Calculated properties

| compound | space group | system | functional | remark | ²⁷Al isotropic hyperfine coupling constant [MHz] | axial part b of the aluminum-27 hyperfine interaction (A∥ = A_iso + 2b) [MHz] |
|---|---|---|---|---|---|---|
| w-aluminum nitride | - | tungsten atom occupying an aluminum lattice site (WAl), charge 0, spin 3/2, about Cs symmetry, nucleus: Al with 4 N at 1.86 to 1.90 Å, 3.31 Å from the atom with the most spin, mean of 2 alike | r2SCAN on HSE06 geometries | the ground state is unsure; the isotropic part lacks core polarization | 6.82 | 0.48 |
| corundum (aluminium oxide) | - | chlorine-zinc pair (ClO–ZnAl), charge +1, spin 1/2, about C1 symmetry, nucleus: Al with 5 O at 1.78 to 2.03 Å and 1 Cl at 2.25 Å, 2.03 Å from the atom with the most spin | PBEsol on HSE06 geometries | the isotropic part lacks core polarization | -9.29 | 0.55 |
| 4H-silicon carbide | - | aluminum-magnesium pair (AlSi–MgSi), 4H polytype, charge -1, spin 1, on the hexagonal site of Si and the quasi-cubic site of Si, about Cs symmetry, nucleus: Al with 4 C at 1.96 to 1.99 Å, part of the defect, 1.96 Å from the atom with the most spin | HSE | the isotropic part lacks core polarization | -13.6 | 1.64 |
| beta-gallia | #12 | aluminum-lithium pair (AlGa–LiGa), charge 0, spin 1, on the Ga site with 4 O at a mean 1.84 Å and the Ga site with 6 O at a mean 2.00 Å, about C1 symmetry, nucleus: Al with 6 O at 1.88 to 1.99 Å, part of the defect, 3.65 Å from the atom with the most spin | r2SCAN on HSE06 geometries | the isotropic part lacks core polarization | -9.70 | 0.45 |
| rutile (titania) | - | aluminum-fluorine pair (AlTi–FO), charge +1, spin 1/2, about C1 symmetry, nucleus: Al with 5 O at 1.85 to 1.94 Å and 1 F at 1.92 Å, part of the defect, 1.94 Å from the atom with the most spin | HSE | the isotropic part lacks core polarization | -19.8 | 1.10 |
| α-quartz silicon dioxide | - | aluminum-gallium pair (AlSi–GaSi), charge -1, spin 1/2, about C1 symmetry, nucleus: Al with 4 O at 1.70 to 1.82 Å, part of the defect, 1.82 Å from the atom with the most spin | HSE | the isotropic part lacks core polarization | -24.7 | 1.25 |
| beta-Si3N4 | P63/m | Al on Si's site next to Ti on Si's site, charge 0, spin 1/2, about C1 symmetry, nucleus: Al with 4 N at 1.81 to 1.90 Å, part of the defect, 1.9 Å from the atom with the most spin | PBEsol on HSE06 geometries | the isotropic part lacks core polarization | -12.8 | 0.33 |
| wurtzite GaN | P63mc | Al on Ga's site next to Be on Ga's site, charge 0, spin 1/2, about Cs symmetry, nucleus: Al with 4 N at 1.88 to 1.90 Å, part of the defect, 1.89 Å from the atom with the most spin | r2SCAN on HSE06 geometries | the isotropic part lacks core polarization | -27.7 | 0.81 |
| Si2N2O (disilicon dinitride oxide) | #36 | aluminum-boron pair (AlSi–BSi), charge +1, spin 3/2, about C1 symmetry, nucleus: Al with 1 O at 1.67 Å and 3 N at 1.79 to 1.90 Å, part of the defect, 1.89 Å from the atom with the most spin | PBEsol on HSE06 geometries | the isotropic part lacks core polarization | -12.5 | 0.23 |
| cassiterite (stannic oxide) | - | aluminum-nitrogen pair (AlSn–NO), charge -1, spin 1/2, about C2v symmetry, nucleus: Al with 5 O at 1.92 to 1.97 Å and 1 N at 2.03 Å, part of the defect, 2.03 Å from the atom with the most spin | r2SCAN on HSE06 geometries | the isotropic part lacks core polarization | -25.3 | 0.42 |